DFT-r2SCAN run on AlP3Si [Pnma], at 600 K finished: lattice thermal conductivity = 5.3 W/mK, lattice thermal conductivity without isotope scattering = 5.4 W/mK, lattice thermal conductivity at a crystallite size of 100 nm = 3.8 W/mK, thermal diffusivity α (lattice only) = 2.4 mm²/s, ρc_v = 2.21 MJ/(m³ K), mode-heat-capacity-weighted average anharmonic linewidth as a percentage of frequency = 1.8
r2SCAN+U run on Cr2O6ScV [R3], at 600 K finished: lattice thermal conductivity = 8.6 W/mK, lattice thermal conductivity without isotope scattering = 8.6 W/mK, lattice thermal conductivity at a crystallite size of 100 nm = 6.3 W/mK, thermal diffusivity α (lattice only) = 2.3 mm²/s, ρc_v = 3.71 MJ/(m³ K), mode-heat-capacity-weighted average anharmonic linewidth as a percentage of frequency = 2.2
r2SCAN+rVV10 run on ordered W0.25Mo0.75Se2 [P-6m2], at 300 K finished: lattice thermal conductivity (κl) along [100] = 51 W/mK, κL along b = 51 W/mK, κL along c = 1.5 W/mK
r2SCAN+rVV10 run on AuAsO2 [C2], at 300 K finished: lattice thermal conductivity (κl) along [100] = 3.8 W/mK, κL along b = 1.9 W/mK, κL along c = 1.4 W/mK
DFT-r2SCAN run on Cu2HgS2Se2Sn [Fmm2], at 300 K finished: lattice thermal conductivity (κl) along [100] = 1.6 W/mK, κL along b = 1.8 W/mK, κL along c = 1.2 W/mK
DFT-r2SCAN run on Ca2AlTiSi2O9F [P1], at 600 K finished: lattice thermal conductivity (κl) along [100] = 2.7 W/mK, κL along b = 2.5 W/mK, κL along c = 1.9 W/mK
r2SCAN+U run on CuF4Ni [P21/c], at 300 K finished: lattice thermal conductivity (κl) along [100] = 7.7 W/mK, κL along b = 5.7 W/mK, κL along c = 5.3 W/mK
DFT-r2SCAN run on Cl3O7Pr3Si2 [P21], at 300 K finished: lattice thermal conductivity = 1.4 W/mK, lattice thermal conductivity without isotope scattering = 1.4 W/mK, lattice thermal conductivity at a crystallite size of 100 nm = 1.2 W/mK, thermal diffusivity α (lattice only) = 0.73 mm²/s, ρc_v = 1.97 MJ/(m³ K), mode-heat-capacity-weighted average anharmonic linewidth as a percentage of frequency = 2.8
r2SCAN+U run on Ta2VO6 [P42/mnm], at 300 K finished: lattice thermal conductivity = 9.5 W/mK, lattice thermal conductivity without isotope scattering = 9.6 W/mK, lattice thermal conductivity at a crystallite size of 100 nm = 6.3 W/mK, thermal diffusivity α (lattice only) = 3.5 mm²/s, ρc_v = 2.71 MJ/(m³ K), mode-heat-capacity-weighted average anharmonic linewidth as a percentage of frequency = 1.9
r2SCAN+rVV10 run on MgSnSb2 [I-42d], at 300 K finished: lattice thermal conductivity (κl) along [100] = 7.8 W/mK, κL along b = 7.8 W/mK, κL along c = 7.9 W/mK
DFT-r2SCAN run on olivine-type GeHoNaO4, at 600 K finished: lattice thermal conductivity (κl) along [100] = 2.0 W/mK, κL along b = 3.0 W/mK, κL along c = 2.2 W/mK
r2SCAN+rVV10 run on P2PtS6 [R3], at 300 K finished: lattice thermal conductivity (κl) along [100] = 15 W/mK, κL along b = 15 W/mK, κL along c = 2.2 W/mK
r2SCAN+rVV10 run on Ag2GaInTe4 [I-42m], at 300 K finished: lattice thermal conductivity (κl) along [100] = 1.7 W/mK, κL along b = 1.7 W/mK, κL along c = 1.1 W/mK
DFT-r2SCAN run on Ag2Cu2O6Te [C2/m], at 300 K finished: lattice thermal conductivity = 5.7 W/mK, lattice thermal conductivity without isotope scattering = 5.8 W/mK, lattice thermal conductivity at a crystallite size of 100 nm = 4.2 W/mK, thermal diffusivity α (lattice only) = 2.4 mm²/s, ρc_v = 2.40 MJ/(m³ K), mode-heat-capacity-weighted average anharmonic linewidth as a percentage of frequency = 3.3
DFT-r2SCAN run on FHoSe [Pnma], at 600 K finished: lattice thermal conductivity (κl) along [100] = 1.5 W/mK, κL along b = 3.0 W/mK, κL along c = 1.7 W/mK
r2SCAN+rVV10 run on AuMgRbSe2 [Cmme], at 300 K finished: lattice thermal conductivity (κl) along [100] = 0.99 W/mK, κL along b = 0.42 W/mK, κL along c = 0.55 W/mK
r2SCAN+rVV10 run on Ga2Se5 [I4/m], at 300 K finished: lattice thermal conductivity (κl) along [100] = 2.9 W/mK, κL along b = 2.9 W/mK, κL along c = 5.2 W/mK
DFT-r2SCAN run on Ca2LaN4Ta [Pmn21], at 600 K finished: lattice thermal conductivity = 4.5 W/mK, lattice thermal conductivity without isotope scattering = 4.6 W/mK, lattice thermal conductivity at a crystallite size of 100 nm = 3.2 W/mK, thermal diffusivity α (lattice only) = 2.1 mm²/s, ρc_v = 2.20 MJ/(m³ K), mode-heat-capacity-weighted average anharmonic linewidth as a percentage of frequency = 3.0
r2SCAN+rVV10 run on Ga4Sb2SnTe [I-42m], at 600 K finished: lattice thermal conductivity (κl) along [100] = 6.6 W/mK, κL along b = 6.6 W/mK, κL along c = 6.0 W/mK
DFT-r2SCAN run on CdCe2O2Se2 [P42/nmc], at 300 K finished: lattice thermal conductivity (κl) along [100] = 5.4 W/mK, κL along b = 5.4 W/mK, κL along c = 1.8 W/mK
DFT-r2SCAN run on MnGa2S4 [P-42m], at 300 K finished: lattice thermal conductivity = 15 W/mK, lattice thermal conductivity without isotope scattering = 15 W/mK, lattice thermal conductivity at a crystallite size of 100 nm = 7.2 W/mK, thermal diffusivity α (lattice only) = 8.9 mm²/s, ρc_v = 1.71 MJ/(m³ K), mode-heat-capacity-weighted average anharmonic linewidth as a percentage of frequency = 0.76
DFT-r2SCAN run on Mn3Pd5 [Cmmm], at 600 K (remark: metallic, and in good metals electrons carry most of the heat; by PBEsol, their part is 81 W/(m K) at 300 K; the lattice part leaves out scattering by electrons, so may be too high) finished: lattice thermal conductivity (κl) along [100] = 2.7 W/mK, κL along b = 2.7 W/mK, κL along c = 2.5 W/mK
DFT-r2SCAN run on PdTiTeO6 [P-31c], at 300 K finished: lattice thermal conductivity = 8.9 W/mK, lattice thermal conductivity without isotope scattering = 9.0 W/mK, lattice thermal conductivity at a crystallite size of 100 nm = 5.5 W/mK, thermal diffusivity α (lattice only) = 3.4 mm²/s, ρc_v = 2.61 MJ/(m³ K), mode-heat-capacity-weighted average anharmonic linewidth as a percentage of frequency = 1.6
DFT-r2SCAN run on LaOSe [Cmce], at 300 K finished: lattice thermal conductivity (κl) along [100] = 1.7 W/mK, κL along b = 3.5 W/mK, κL along c = 3.4 W/mK
DFT-r2SCAN run on O2RbTl [R-3m], at 300 K finished: lattice thermal conductivity (κl) along [100] = 4.6 W/mK, κL along b = 4.6 W/mK, κL along c = 3.1 W/mK
DFT-r2SCAN run on La2O4SeSi [Pbcm], at 300 K finished: lattice thermal conductivity (κl) along [100] = 1.9 W/mK, κL along b = 2.5 W/mK, κL along c = 2.1 W/mK
DFT-r2SCAN run on Ba3Ir2MgO9 [P-3m1], at 300 K (remark: metallic, and in good metals electrons carry most of the heat; the lattice part leaves out scattering by electrons, so may be too high) finished: lattice thermal conductivity (κl) along [100] = 6.6 W/mK, κL along b = 6.6 W/mK, κL along c = 5.7 W/mK
DFT-r2SCAN run on Ba3N6Si2Sr2 [C2/c], at 300 K finished: lattice thermal conductivity (κl) along [100] = 2.5 W/mK, κL along b = 1.9 W/mK, κL along c = 1.9 W/mK
r2SCAN+rVV10 run on ordered In0.25Al0.75Sb [P-43m], at 300 K finished: lattice thermal conductivity = 21 W/mK, lattice thermal conductivity without isotope scattering = 21 W/mK, lattice thermal conductivity at a crystallite size of 100 nm = 7.7 W/mK, thermal diffusivity α (lattice only) = 17 mm²/s, ρc_v = 1.26 MJ/(m³ K), mode-heat-capacity-weighted average anharmonic linewidth as a percentage of frequency = 0.35
DFT-r2SCAN run on Zn3WN4 [I-42m], at 600 K finished: lattice thermal conductivity = 19 W/mK, lattice thermal conductivity without isotope scattering = 20 W/mK, lattice thermal conductivity at a crystallite size of 100 nm = 10 W/mK, thermal diffusivity α (lattice only) = 6.0 mm²/s, ρc_v = 3.13 MJ/(m³ K), mode-heat-capacity-weighted average anharmonic linewidth as a percentage of frequency = 1.5
DFT-r2SCAN run on BeCu2Se4Si [I-42m], at 600 K finished: lattice thermal conductivity = 3.6 W/mK, lattice thermal conductivity without isotope scattering = 3.6 W/mK, lattice thermal conductivity at a crystallite size of 100 nm = 2.3 W/mK, thermal diffusivity α (lattice only) = 1.8 mm²/s, ρc_v = 2.04 MJ/(m³ K), mode-heat-capacity-weighted average anharmonic linewidth as a percentage of frequency = 3.7
DFT-r2SCAN run on BaBi2Mo4O16 [C2/c], at 300 K finished: lattice thermal conductivity = 1.1 W/mK, lattice thermal conductivity without isotope scattering = 1.1 W/mK, lattice thermal conductivity at a crystallite size of 100 nm = 1.0 W/mK, thermal diffusivity α (lattice only) = 0.51 mm²/s, ρc_v = 2.18 MJ/(m³ K), mode-heat-capacity-weighted average anharmonic linewidth as a percentage of frequency = 4.4